Calculated properties

NbMnGe4, (100)-cut slab, t_film ≈ 8 Å, surface ∥ parent {001}_tet / r2SCAN meta-GGA / N(E) within ~0.2 eV of EF: 0.561 states/eV per atom / spin polarisation near the Fermi level: -6.48 % / highest spin magnetic moment among all atomic sites: 3.035 μB
Mo2SSe3 [Cm, No. 8] / optB88-vdW / volume per atom: 20.6 Å³/atom
WC-type NbN [P-6m2], (11-20) surface, 5.9 Å film / PW91 / work function Φ: 3.63 eV [observed: NbN (phase not stated): work function = 3.92 eV]
Mg3Ni20B6 [Fm-3m, No. 225], neutral nickel interstitial, 29-atom supercell / r2SCAN meta-GGA (remark: doubtful) / N(E) within ~0.4 eV of EF: 0.627 states/eV per atom